Relaxed structures from a DFT study of Zr(cyclo[CCHCHCHCH])CpCl2 adsorbed on Si-terminated ZrSi2(021) (axes c < a < b)

They can include metastable forms and reference structures, such as a clean host or a free molecule. Learned potentials proposed many of the starting structures, and made any amorphous part.

A slab (C10Cl2H9Si60Zr31), relaxed in rev-vdW-DF2 with the first 50 atoms held:
112
Lattice="12.395 0 0 -1.3933 12.3164 0 0 0 27.5" pbc="T T F"
Si 7.082 2.377 6
Si 4.324 4.841 6
Si 1.566 7.304 6
Si 11.204 9.767 6
Si 8.446 12.23 6
Si 2.045 2.289 6.352
Si 11.682 4.753 6.352
Si 8.925 7.216 6.352
Si 6.167 9.679 6.352
Si 3.409 12.143 6.352
Zr 0.223 0.25 7.045
Zr 9.861 2.713 7.045
Zr 7.103 5.177 7.045
Zr 4.345 7.64 7.045
Zr 1.588 10.103 7.045
Zr 7.454 0.019 7.301
Zr 4.696 2.482 7.301
Zr 1.939 4.946 7.301
Zr -0.819 7.409 7.301
Zr 8.818 9.872 7.301
Si 2.875 0.443 7.993
Si 0.117 2.906 7.993
Si 9.754 5.369 7.993
Si 6.997 7.833 7.993
Si 4.239 10.296 7.993
Si 10.233 0.355 8.345
Si 7.476 2.818 8.345
Si 4.718 5.282 8.345
Si 1.96 7.745 8.345
Si -0.797 10.208 8.345
Si 5.992 1.158 9.291
Si 3.235 3.621 9.291
Si 0.477 6.085 9.291
Si 10.114 8.548 9.291
Si 7.357 11.011 9.291
Si 0.956 1.07 9.642
Si 10.593 3.533 9.642
Si 7.835 5.997 9.642
Si 5.078 8.46 9.642
Si 2.32 10.923 9.642
Zr 8.771 1.494 10.335
Zr 6.014 3.957 10.335
Zr 3.256 6.421 10.335
Zr 0.499 8.884 10.335
Zr 10.136 11.347 10.335
Zr 3.607 1.263 10.591
Zr 0.849 3.726 10.591
Zr 10.487 6.189 10.591
Zr 7.729 8.653 10.591
Zr 4.971 11.116 10.591
Si 8.664 4.175 11.246
Si 0.417 11.542 11.246
Si 11.437 1.703 11.261
Si 5.907 6.627 11.261
Si 3.164 9.078 11.261
Si 6.42 1.614 11.678
Si 3.649 4.086 11.66
Si 0.892 6.549 11.66
Si 10.52 9.024 11.677
Si 7.745 11.446 11.675
Si 2.188 2.448 12.596
Si 11.824 4.913 12.596
Si 9.062 7.376 12.587
Si 6.29 9.817 12.584
Si 3.553 12.297 12.588
Si 9.434 2.333 13.014
Si 6.7 4.77 12.965
Si 3.954 7.202 13.009
Si 1.228 9.658 12.966
Si 10.896 12.099 13.013
Zr 4.872 2.681 13.651
Zr 2.113 5.14 13.651
Zr -0.641 7.607 13.651
Zr 2.533 0.044 13.833
Zr 7.613 0.211 13.759
Zr 9.396 4.985 13.832
Zr 8.991 10.052 13.757
Zr -0.222 2.527 13.862
Zr 6.643 7.43 13.853
Zr 3.878 9.899 13.853
Si 10.35 0.483 14.317
Si 7.539 3.093 14.528
Si 4.867 5.446 14.527
Si 2.107 7.912 14.528
Si -0.532 10.304 14.53
Si 5.059 0.148 14.924
Si 2.362 2.623 14.93
Si -0.417 5.106 14.93
Si 9.216 7.507 14.924
Si 6.416 9.959 14.917
C 11.067 1.288 15.893
H 9.57 2.905 16.382
H -0.942 12.313 16.409
Cl 7.859 0.481 16.712
C 12.176 0.807 16.697
C 10.452 2.338 16.681
Cl 9.232 10.335 16.702
Zr 10.057 0.163 17.819
C 12.191 1.499 17.924
C 11.125 2.446 17.914
H 0.519 1.355 18.726
H 10.891 3.161 18.701
H 6.185 11.043 19.224
H 8.518 9.726 19.45
C 7.127 11.465 19.566
C 8.353 10.774 19.684
C 8.744 0.509 19.924
H 7.997 1.3 19.923
C 9.348 11.7 20.097
C 10.112 0.649 20.268
H 10.398 11.475 20.272
H 10.597 1.56 20.608

A slab (C10Cl2H9Si60Zr31), relaxed in rev-vdW-DF2 with the first 50 atoms held:
112
Lattice="12.395 0 0 -1.3933 12.3164 0 0 0 27.5" pbc="T T F"
Si 7.082 2.377 6
Si 4.324 4.841 6
Si 1.566 7.304 6
Si 11.204 9.767 6
Si 8.446 12.23 6
Si 2.045 2.289 6.352
Si 11.682 4.753 6.352
Si 8.925 7.216 6.352
Si 6.167 9.679 6.352
Si 3.409 12.143 6.352
Zr 0.223 0.25 7.045
Zr 9.861 2.713 7.045
Zr 7.103 5.177 7.045
Zr 4.345 7.64 7.045
Zr 1.588 10.103 7.045
Zr 7.454 0.019 7.301
Zr 4.696 2.482 7.301
Zr 1.939 4.946 7.301
Zr -0.819 7.409 7.301
Zr 8.818 9.872 7.301
Si 2.875 0.443 7.993
Si 0.117 2.906 7.993
Si 9.754 5.369 7.993
Si 6.997 7.833 7.993
Si 4.239 10.296 7.993
Si 10.233 0.355 8.345
Si 7.476 2.818 8.345
Si 4.718 5.282 8.345
Si 1.96 7.745 8.345
Si -0.797 10.208 8.345
Si 5.992 1.158 9.291
Si 3.235 3.621 9.291
Si 0.477 6.085 9.291
Si 10.114 8.548 9.291
Si 7.357 11.011 9.291
Si 0.956 1.07 9.642
Si 10.593 3.533 9.642
Si 7.835 5.997 9.642
Si 5.078 8.46 9.642
Si 2.32 10.923 9.642
Zr 8.771 1.494 10.335
Zr 6.014 3.957 10.335
Zr 3.256 6.421 10.335
Zr 0.499 8.884 10.335
Zr 10.136 11.347 10.335
Zr 3.607 1.263 10.591
Zr 0.849 3.726 10.591
Zr 10.487 6.189 10.591
Zr 7.729 8.653 10.591
Zr 4.971 11.116 10.591
Si 8.664 4.175 11.246
Si 0.417 11.542 11.246
Si 11.437 1.703 11.261
Si 5.907 6.627 11.261
Si 3.163 9.078 11.261
Si 6.42 1.614 11.678
Si 3.649 4.086 11.66
Si 0.892 6.549 11.66
Si 10.52 9.023 11.677
Si 7.745 11.446 11.675
Si 2.188 2.448 12.596
Si 11.824 4.912 12.596
Si 9.062 7.376 12.587
Si 6.29 9.817 12.584
Si 3.553 12.296 12.587
Si 9.434 2.333 13.014
Si 6.7 4.77 12.965
Si 3.954 7.202 13.009
Si 1.228 9.657 12.966
Si 10.896 12.099 13.013
Zr 4.872 2.681 13.651
Zr 2.113 5.14 13.651
Zr -0.641 7.606 13.652
Zr 2.533 0.044 13.833
Zr 7.613 0.21 13.759
Zr 9.396 4.985 13.832
Zr 8.991 10.052 13.757
Zr -0.222 2.526 13.862
Zr 6.643 7.43 13.853
Zr 3.878 9.899 13.853
Si 10.351 0.483 14.317
Si 7.539 3.093 14.528
Si 4.867 5.446 14.527
Si 2.107 7.912 14.528
Si -0.533 10.304 14.53
Si 5.059 0.148 14.924
Si 2.362 2.622 14.93
Si -0.417 5.106 14.93
Si 9.216 7.507 14.924
Si 6.416 9.958 14.917
C 11.067 1.286 15.894
H 9.572 2.906 16.379
H -0.944 12.31 16.414
Cl 7.858 0.48 16.708
C 12.174 0.805 16.7
C 10.452 2.337 16.681
Cl 9.225 10.335 16.705
Zr 10.053 0.164 17.821
C 12.189 1.498 17.927
C 11.124 2.446 17.914
H 0.516 1.355 18.729
H 10.892 3.164 18.698
H 6.235 10.936 19.195
H 8.629 9.745 19.483
C 7.146 11.41 19.551
C 8.405 10.785 19.701
C 8.685 0.467 19.899
H 7.898 1.218 19.874
C 9.341 11.767 20.121
C 10.037 0.683 20.265
H 10.397 11.599 20.321
H 10.466 1.622 20.603

A slab (C10Cl2H9Si60Zr31), relaxed in rev-vdW-DF2 with the first 50 atoms held:
112
Lattice="12.395 0 0 -1.3933 12.3164 0 0 0 27.5" pbc="T T F"
Si 7.082 2.377 6
Si 4.324 4.841 6
Si 1.566 7.304 6
Si 11.204 9.767 6
Si 8.446 12.23 6
Si 2.045 2.289 6.352
Si 11.682 4.753 6.352
Si 8.925 7.216 6.352
Si 6.167 9.679 6.352
Si 3.409 12.143 6.352
Zr 0.223 0.25 7.045
Zr 9.861 2.713 7.045
Zr 7.103 5.177 7.045
Zr 4.345 7.64 7.045
Zr 1.588 10.103 7.045
Zr 7.454 0.019 7.301
Zr 4.696 2.482 7.301
Zr 1.939 4.946 7.301
Zr -0.819 7.409 7.301
Zr 8.818 9.872 7.301
Si 2.875 0.443 7.993
Si 0.117 2.906 7.993
Si 9.754 5.369 7.993
Si 6.997 7.833 7.993
Si 4.239 10.296 7.993
Si 10.233 0.355 8.345
Si 7.476 2.818 8.345
Si 4.718 5.282 8.345
Si 1.96 7.745 8.345
Si -0.797 10.208 8.345
Si 5.992 1.158 9.291
Si 3.235 3.621 9.291
Si 0.477 6.085 9.291
Si 10.114 8.548 9.291
Si 7.357 11.011 9.291
Si 0.956 1.07 9.642
Si 10.593 3.533 9.642
Si 7.835 5.997 9.642
Si 5.078 8.46 9.642
Si 2.32 10.923 9.642
Zr 8.771 1.494 10.335
Zr 6.014 3.957 10.335
Zr 3.256 6.421 10.335
Zr 0.499 8.884 10.335
Zr 10.136 11.347 10.335
Zr 3.607 1.263 10.591
Zr 0.849 3.726 10.591
Zr 10.487 6.189 10.591
Zr 7.729 8.653 10.591
Zr 4.971 11.116 10.591
Si 11.441 1.704 11.26
Si 8.673 4.171 11.283
Si 5.907 6.63 11.255
Si 3.156 9.085 11.273
Si 0.415 11.542 11.257
Si 3.645 4.086 11.65
Si 10.52 8.992 11.649
Si 7.732 11.451 11.648
Si 6.405 1.604 11.674
Si 0.885 6.543 11.654
Si 2.185 2.444 12.586
Si 11.806 4.909 12.589
Si 9.057 7.335 12.597
Si 6.289 9.819 12.593
Si 3.531 12.282 12.579
Si 6.689 4.809 12.963
Si 3.953 7.208 13.015
Si 1.195 9.665 13.019
Si 10.875 12.107 13.007
Si 9.497 2.298 13.064
Zr 4.852 2.68 13.64
Zr 2.126 5.146 13.636
Zr -0.648 7.612 13.642
Zr 8.99 10.031 13.618
Zr 7.602 0.203 13.729
Zr -0.191 2.54 13.82
Zr 2.509 0.053 13.851
Zr 9.402 4.953 13.936
Zr 6.644 7.436 13.858
Zr 3.887 9.901 13.87
Si 7.476 2.99 14.337
Si 10.35 0.417 14.381
Si 4.873 5.457 14.545
Si 2.114 7.912 14.538
Si -0.64 10.363 14.553
Si 5.043 0.146 14.912
Si 2.357 2.624 14.925
Si -0.36 5.158 14.9
Si 9.221 7.561 14.93
Si 6.475 9.973 14.931
C 10.964 0.841 16.125
H 11.678 3.005 16.09
C 11.628 2.021 16.587
Cl 7.776 0.65 16.694
Cl 9.162 4.025 16.798
H 9.199 11.223 17.201
C 9.612 12.231 17.224
Zr 9.549 1.849 17.93
C 12.047 1.836 17.93
C 11.669 0.521 18.315
H 0.183 2.567 18.537
H 6.963 3.257 19.12
H 11.857 0.061 19.282
H 7.088 0.599 19.538
C 7.804 2.715 19.544
C 7.873 1.317 19.76
C 9.05 3.281 19.936
H 9.316 4.333 19.877
C 9.165 1.007 20.255
C 9.892 2.229 20.372
H 9.527 0.016 20.517
H 10.909 2.335 20.741

A slab (C10Cl2H9Si60Zr31), relaxed in rev-vdW-DF2 with the first 50 atoms held:
112
Lattice="12.395 0 0 -1.3933 12.3164 0 0 0 27.5" pbc="T T F"
Si 7.082 2.377 6
Si 4.324 4.841 6
Si 1.566 7.304 6
Si 11.204 9.767 6
Si 8.446 12.23 6
Si 2.045 2.289 6.352
Si 11.682 4.753 6.352
Si 8.925 7.216 6.352
Si 6.167 9.679 6.352
Si 3.409 12.143 6.352
Zr 0.223 0.25 7.045
Zr 9.861 2.713 7.045
Zr 7.103 5.177 7.045
Zr 4.345 7.64 7.045
Zr 1.588 10.103 7.045
Zr 7.454 0.019 7.301
Zr 4.696 2.482 7.301
Zr 1.939 4.946 7.301
Zr -0.819 7.409 7.301
Zr 8.818 9.872 7.301
Si 2.875 0.443 7.993
Si 0.117 2.906 7.993
Si 9.754 5.369 7.993
Si 6.997 7.833 7.993
Si 4.239 10.296 7.993
Si 10.233 0.355 8.345
Si 7.476 2.818 8.345
Si 4.718 5.282 8.345
Si 1.96 7.745 8.345
Si -0.797 10.208 8.345
Si 5.992 1.158 9.291
Si 3.235 3.621 9.291
Si 0.477 6.085 9.291
Si 10.114 8.548 9.291
Si 7.357 11.011 9.291
Si 0.956 1.07 9.642
Si 10.593 3.533 9.642
Si 7.835 5.997 9.642
Si 5.078 8.46 9.642
Si 2.32 10.923 9.642
Zr 8.771 1.494 10.335
Zr 6.014 3.957 10.335
Zr 3.256 6.421 10.335
Zr 0.499 8.884 10.335
Zr 10.136 11.347 10.335
Zr 3.607 1.263 10.591
Zr 0.849 3.726 10.591
Zr 10.487 6.189 10.591
Zr 7.729 8.653 10.591
Zr 4.971 11.116 10.591
Si 11.441 1.702 11.27
Si 8.665 4.175 11.252
Si 5.914 6.624 11.269
Si 3.162 9.077 11.26
Si 0.408 11.546 11.257
Si 6.398 1.618 11.651
Si 3.644 4.086 11.656
Si 0.89 6.546 11.66
Si 10.518 9.021 11.681
Si 7.76 11.434 11.659
Si 2.184 2.446 12.595
Si 11.823 4.904 12.6
Si 9.06 7.371 12.591
Si 6.291 9.815 12.583
Si 3.54 12.295 12.59
Si 9.453 2.325 12.993
Si 6.706 4.749 13.005
Si 3.958 7.202 13.009
Si 1.229 9.66 12.962
Si 10.864 12.109 13.053
Zr 7.604 0.215 13.632
Zr 4.873 2.68 13.635
Zr 2.114 5.141 13.65
Zr -0.638 7.603 13.652
Zr 2.536 0.044 13.843
Zr 9.401 4.977 13.844
Zr 8.99 10.053 13.767
Zr -0.226 2.517 13.883
Zr 6.644 7.438 13.87
Zr 3.876 9.903 13.853
Si 10.281 0.497 14.388
Si 7.592 3.004 14.52
Si 4.862 5.453 14.536
Si 2.109 7.916 14.526
Si -0.531 10.302 14.531
Si 5.1 0.161 14.928
Si 2.377 2.63 14.923
Si -0.418 5.098 14.935
Si 9.222 7.504 14.93
Si 6.412 10.007 14.911
C 11.016 1.295 15.958
H 0.544 0.153 16.297
C 12.259 0.94 16.622
H 9.458 2.781 16.59
Cl 9.266 10.388 16.689
C 10.407 2.29 16.802
H 7.508 0.842 16.922
H 6.4 10.595 17.723
C -0.015 1.689 17.81
C 7.91 0.507 17.879
C 11.231 2.51 17.934
Zr 10.378 0.141 18.085
C 6.653 11.476 18.308
H 0.803 1.62 18.522
H 11.032 3.215 18.74
C 8.354 1.347 18.94
H 8.35 2.434 18.933
C 7.209 11.48 19.608
Cl 10.431 11.717 19.87
C 8.789 0.518 20.002
H 7.48 10.605 20.192
H 9.215 0.851 20.945
